crystal, case, theory, remark, result
amorphous ternary oxide containing indium and zinc in a mole ratio of 2 to 1, "In atom (bonded to 6 O at 2.07 to 2.38 Å) (the higher in coupling of 2 such), undefected host, quenched structure no. 7", HSE06 on r2SCAN geometries, "such values missed their lab check, which had only other elements; a learned potential made the glass; the sign means little, as η is near 1", ¹¹⁵In nuclear quadrupole coupling constant (C_Q) 256 MHz
amorphous In-Ga-Zn-O (In:Ga:Zn = 10:1:1), "In atom (bonded to 5 O; 3.84 Å from the defect) at an O vacancy holding two H (charge +2; as one H on metal and a hydroxyl; the missing O was bonded to 2 In and 1 Ga; nearest metals Ga at 1.8 Å, In at 2.0 Å, In at 2.3 Å, In at 3.2 Å and In at 3.5 Å)", r2SCAN meta-GGA, "such values missed their lab check, which had only other elements; a learned potential made the glass", ¹¹⁵In nuclear quadrupole coupling constant (C_Q) 225 MHz; quadrupole asymmetry parameter η 0.54
amorphous In-Ga-Zn-O (In:Ga:Zn = 3:2:1), "In atom (bonded to 5 O; to 6 O without the defect; 2.77 Å from the defect) at an O vacancy holding one H (charge -1; as H on metal; the missing O was bonded to 2 In and 2 Ga; nearest metals Ga at 1.6 Å, In at 2.1 Å, Ga at 2.2 Å, In at 2.8 Å and Zn at 3.4 Å)", LAK on r2SCAN geometries, "such values missed their lab check, which had only other elements; a learned potential made the glass; it may ionize in a larger cell; metals trap two of the electrons, and in HSE06 such forms are almost never as stable as charge +1", ¹¹⁵In nuclear quadrupole coupling constant (C_Q) 272 MHz
amorphous ternary oxide containing indium and gallium in a mole ratio of 3 to 1, "In atom (bonded to 6 O; 3.43 Å from the defect) at an O vacancy holding one H (charge +1; as H on metal; the missing O was bonded to 3 In and 1 Ga; nearest metals Ga at 1.8 Å, In at 2.2 Å, In at 2.3 Å, In at 2.8 Å and Ga at 3.4 Å)", r2SCAN meta-GGA, "such values missed their lab check, which had only other elements; a learned potential made the glass; the sign means little, as η is near 1", ¹¹⁵In nuclear quadrupole coupling constant (C_Q) -188 MHz; quadrupole asymmetry parameter η 0.92
amorphous In-Ga-Zn-O (In:Ga:Zn = 2:1:2), "In atom (with a share of the trapped electrons; neighbours O at 2.05, 2.21 and 2.22 Å; nearest metal Zn at 2.71 Å; 3.73 Å from the defect) at interstitial H (charge -1; as a hydroxyl; nearest metals In at 2.7 Å, Zn at 2.7 Å, Zn at 2.7 Å, Ga at 2.9 Å and Zn at 3.0 Å)", r2SCAN meta-GGA, "such values missed their lab check, which had only other elements; a learned potential made the glass; metals trap two of the electrons, and in HSE06 such forms are almost never as stable as charge +1; includes a lasting rearrangement of the glass", ¹¹⁵In nuclear quadrupole coupling constant (C_Q) -419 MHz; quadrupole asymmetry parameter η 0.39
amorphous In-Ga-Zn-O (In:Ga:Zn = 5:1:6), "In atom (bonded to 5 O; 3.20 Å from the defect) at interstitial H (charge -1; as a hydroxyl; nearest metals Zn at 2.3 Å, Zn at 2.4 Å, Zn at 2.5 Å, In at 2.5 Å and Zn at 2.8 Å)", r2SCAN meta-GGA, "such values missed their lab check, which had only other elements; a learned potential made the glass; it may ionize in a larger cell; metals trap two of the electrons, and in HSE06 such forms are almost never as stable as charge +1", ¹¹⁵In nuclear quadrupole coupling constant (C_Q) 206 MHz; quadrupole asymmetry parameter η 0.53
amorphous In-Ga-Zn-O (In:Ga:Zn = 4:1:1), "In atom (bonded to 6 O; to 5 O without the defect; 2.69 Å from the defect) at interstitial H (charge -1; as a hydroxyl; nearest metals Zn at 2.5 Å, In at 2.5 Å, In at 2.7 Å, In at 2.8 Å and In at 3.0 Å)", LAK on r2SCAN geometries, "such values missed their lab check, which had only other elements; a learned potential made the glass; metals trap two of the electrons, and in HSE06 such forms are almost never as stable as charge +1; includes a lasting rearrangement of the glass", ¹¹⁵In nuclear quadrupole coupling constant (C_Q) -159 MHz
amorphous ternary oxide containing indium and gallium in a mole ratio of 1 to 2, "In atom (with a share of the trapped electrons; neighbours O at 2.09, 2.12, 2.25 and 2.30 Å; nearest metal In at 2.82 Å; 2.74 Å from the defect) at interstitial H (charge -1; as a hydroxyl; nearest metals Ga at 2.5 Å, Ga at 2.6 Å, In at 2.7 Å, In at 3.2 Å and Ga at 3.2 Å)", r2SCAN meta-GGA, "such values missed their lab check, which had only other elements; a learned potential made the glass; metals trap two of the electrons, and in HSE06 such forms are almost never as stable as charge +1; the sign means little, as η is near 1", ¹¹⁵In nuclear quadrupole coupling constant (C_Q) 186 MHz; quadrupole asymmetry parameter η 0.87
a-InGaZnO₄, "In atom (with a share of the trapped electrons; neighbours O at 2.07, 2.22 and 2.28 Å; nearest metal Zn at 3.05 Å; 2.08 Å from the defect) at an O vacancy holding one H (charge -1; as H on metal; the missing O was bonded to 3 In and 1 Zn; nearest metals In at 2.1 Å, In at 2.1 Å, In at 2.4 Å, Zn at 2.4 Å and Zn at 3.0 Å)", HSE06 on r2SCAN geometries, "such values missed their lab check, which had only other elements; a learned potential made the glass; it may ionize in a larger cell; metals trap two of the electrons, and in HSE06 such forms are almost never as stable as charge +1", ¹¹⁵In nuclear quadrupole coupling constant (C_Q) -385 MHz; quadrupole asymmetry parameter η 0.36
amorphous ternary oxide containing indium and gallium in a mole ratio of 2 to 1, "In atom (bonded to 6 O at 2.12 to 2.32 Å), undefected host, quenched structure no. 7", HSE06 on r2SCAN geometries, "such values missed their lab check, which had only other elements; a learned potential made the glass; the sign means little, as η is near 1", ¹¹⁵In nuclear quadrupole coupling constant (C_Q) -199 MHz
amorphous ternary oxide containing indium and zinc in a mole ratio of 1 to 2, "In atom (with a share of the trapped electrons; neighbours O at 2.17, 2.20, 2.23, 2.24 and 2.24 Å; nearest metal Zn at 3.17 Å; 2.1 Å from the defect) at an O vacancy (charge 0; the missing O was bonded to 2 In and 2 Zn; nearest metals Zn at 1.7 Å, In at 2.1 Å, In at 2.1 Å, Zn at 2.7 Å and Zn at 3.3 Å)", LAK on r2SCAN geometries, "such values missed their lab check, which had only other elements; a learned potential made the glass; it may ionize in a larger cell", ¹¹⁵In nuclear quadrupole coupling constant (C_Q) -133 MHz; quadrupole asymmetry parameter η 0.53
amorphous In-Ga-Zn-O (In:Ga:Zn = 2:1:1), "In atom (bonded to 5 O; 3.36 Å from the defect) at interstitial H (charge -1; as a hydroxyl; nearest metals Zn at 2.4 Å, Zn at 2.4 Å, Ga at 2.8 Å, In at 2.9 Å and Ga at 3.0 Å)", LAK on r2SCAN geometries, "such values missed their lab check, which had only other elements; a learned potential made the glass; it may ionize in a larger cell; metals trap two of the electrons, and in HSE06 such forms are almost never as stable as charge +1", ¹¹⁵In nuclear quadrupole coupling constant (C_Q) 148 MHz